Calculated properties

Task: estimate the HSE result for tetragonal Sc4AgZn (110) in No. 123 (6.9 Å film) (remark: doubtful: it includes the strain energy of another functional's geometry).
Answer: surface formation energy 1.14 J/m^2

Task: estimate the r²SCAN result for tetragonal CaPdGa2Ge (100) in No. 107 (6.2 Å film).
Answer: surface formation energy 0.98 J/m^2

Task: estimate the r²SCAN result for orthorhombic KCO2H (010) in No. 63 (10.2 Å film).
Answer: surface formation energy 0.32 J/m^2

Q: What does BEEF-vdW give for the (110) surface of Fr2Ni3Te4 in Fmmm (5.7 Å film) (remark: doubtful: it includes the strain energy of another functional's geometry)?
A: The surface formation energy is 0.44 J/m^2.

Q: What does GGA-PBEsol give for the (010) surface of Y3Sn7 in Cmmm (13.1 Å film)?
A: The surface formation energy is 1.15 J/m^2.

Task: estimate the GGA-PBEsol result for the (100) surface of MoPd3 in I4/mmm (5.7 Å film).
Answer: surface formation energy 2.44 J/m^2

Q: What does HISS give for the (100) surface of PdNi4 in I4/mmm (8.9 Å film) (remark: doubtful: it includes the strain energy of another functional's geometry)?
A: The surface formation energy is 0.14 J/m^2.

Task: estimate the PET-MAD-S 1.6 (machine-learned potential) result for the (100) surface of Ag2GaBS4 in I-4 (13.7 Å film).
Answer: surface formation energy 0.69 J/m^2

Q: What does PET-OMAD-S (machine-learned potential) give for the (101) surface of SrCu4Sn2 in I4/mcm (14.0 Å film)?
A: The surface formation energy is 0.97 J/m^2.

Q: What does BEEF-vdW give for tetragonal YSc2Al (110) in No. 99 (9.4 Å film) (remark: doubtful: it includes the strain energy of another functional's geometry)?
A: The surface formation energy is 1.14 J/m^2.

Q: What does vdW-DF-C09 give for the (100) surface of FePtCu2 in I-4m2 (7.4 Å film) (remark: doubtful: it includes the strain energy of another functional's geometry)?
A: The surface formation energy is 2.49 J/m^2.

Q: What does MS-PBEl give for tetragonal Pd7BiTe2 (100) in No. 139 (8.7 Å film) (remark: doubtful: it includes the strain energy of another functional's geometry)?
A: The surface formation energy is 0.40 J/m^2.